GW (G0W0 from PBE) run on Al3GaIn2N6 (space group P3m1), at 10 GPa finished: calculated minimum direct band gap = 2.174 eV
PET-MAD-S 1.6 (machine-learned potential) run on LiNbO3-type ZnGeO3 (space group R3c) finished: mean atomic volume = 9.5 A^3/atom